Computed values

At the GGA-PBEsol level, AgBiO₂ (space group C2/m) (+2.4% uniaxial strain parallel to [001]) shows an a-axis lattice constant of 12.34 angstrom, a length of lattice vector b of 3.515 angstrom, a lattice parameter c of 6.772 angstrom, a mass per unit volume of 7.970 g/cm3, a mean nearest-neighbour (NN) spacing of 2.065 angstrom and a smallest first-neighbour distance of silver of 2.019 angstrom. Experiment gives Si0.5Ge0.5 (alloy, amorphous) an optical gap of 1.43 eV (film, hydrogenated a-Si,Ge:H, about 50 at.% Ge, magnetron sputtered, Tauc plot). At the GFN1-xTB (tight binding) level, SiGe (space group P3m1) (+0.5% uniaxial strain along [1-100]) shows a computed E_gap of 0.2 eV.